Simulation summary

Task: estimate the r2SCAN+rVV10 result for a Mg atom (bonded to 2 C, and to 2 Ru and 2 Al of the surface) of intact adsorbed MgCp2 on bare RuAl(110) (coverage 1.00 per nm²) (remark: partly dissociated, with a bond stretched by over 18%; at best metastable, as a reacted form is lower).
Answer: interatomic distance between bonded Mg and C atoms 2.40 Å, minimum Mg–Ru bond distance to the substrate 2.69 Å, longest Mg–Ru bond length to the surface 2.70 Å, length of the Mg-Al bond to the substrate 3.01 Å and height along the surface normal, measured from the adsorbate-free slab's topmost heavy atom 2.2 Å